DFT results

1. Ga₂S₃(100) surface (Imm2, No. 44), t_film = 12.6 Å: r2SCAN EA 3.95 eV
2. WMo₂ (P3̄m1, No. 164), Ta_W center, sublattice concentration 1/9: PBEsol unit-cell edge length a 4.438 Å, c lattice constant 2.727 Å, average distance from the dopant site to its 8 nearest neighbors 2.738 Å, relative variation of the volume per atom 0.412 %
3. trirutile-type Li₂TiF₆(001) surface, t_film = 13.4 Å: PBEsol E_surf 0.25 J/m²
4. L11 PtCu(112̄0) surface (R3̄m, No. 166), t_film = 4.1 Å: LDA electron work function 5.25 eV
5. beta-MgCl₂ (P3̄m1, No. 164), sheet, number of layers: 4: PBE+D3(BJ) ionization potential (IP) 8.04 eV
6. CdSiCl₆ (R3, No. 146), sheet, number of layers: 2: HSE06 (remark: doubtful) ionization potential (IP) 8.49 eV
7. cubic Laves phase HfZn₂, V_Zn⁰ center, 24 atoms/cell: PBE mean outward relaxation of the nearest neighbours around the defect -0.077 Å, maximum atomic displacement in the host lattice 0.082 Å
8. fcc Co(311) surface, t_film = 10.4 Å: LDA net magnetization 1.68 μB per atom